DFT results

PBE gives Sn3SiGe2O12 (#3) a heat of formation of -1.64 eV atom⁻¹. MACE-MPA-0 (machine-learned potential) gives NiPtRu2 (#8) a heat of formation of 0.06 eV atom⁻¹.